Calculated properties

decomposition of adsorbed CHCCHCH(O)CC to adsorbed CHCCHCHO and adsorbed C2 on the Rh(100) surface | rev-vdW-DF2 (remark: this method missed its lab check; the saddle has no imaginary mode on a rigid slab) | activation energy from the adsorbed reactant 0.97 eV
the reaction SiH(CH3)3* → Si(CH3)3* + H* on Ir(111) precovered with 7.8 Si per nm², 1.03 nm² cell | optB88-vdW//rev-vdW-DF2 (remark: the same calculation in rev-vdW-DF2 missed its lab check on clean surfaces' barriers) | activation energy from the adsorbed reactant 0.37 eV | transition-state energy relative to the gas-phase reactant -0.13 eV
the reaction N2H4* → NH2NH* + H* on Mo(110) precovered with 2.3 (EtCp) per nm², 1.75 nm² cell | rev-vdW-DF2 (remark: this method missed its lab check on clean surfaces' barriers) | activation energy from the adsorbed reactant 0.47 eV | Ea,rev (from separately adsorbed products) 1.76 eV
reaction Ru(dmbd)(CO)3* → Ru(dmbd)(CO)2* + CO* on Ru(10-15) precovered with 11.8 H per nm², 1.69 nm² cell, dmbd: 2,3-dimethylbutadiene | RPBE//rev-vdW-DF2 (remark: an adsorbed state may be short-lived; it may split as it lands; the reactant is unbound in this method, so this means little) | activation energy from the adsorbed reactant 0.06 eV
the reaction Ni(iPr-amd)* → Ni(CH3CH(CH3)NC(CH3)NC(CH3)CH3)* + H* on Al-terminated NiAl(100), iPr-amd: N,N'-diisopropylacetamidinate | RPBE//rev-vdW-DF2 (remark: the barrier may be too low, as DFT didn't follow the whole path) | activation energy from the adsorbed reactant 0.70 eV
reaction Co(CH3N(CH3)CH2CHN(CH3)CH3)Cl2* → CoCl2* + CH3N(CH3)CH2CHN(CH3)CH3* on Co/Si-terminated CoSi2(110) | rev-vdW-DF2 (remark: this method missed its lab check; the barrier may be too low, as DFT didn't follow the whole path) | activation energy from the adsorbed reactant 0.44 eV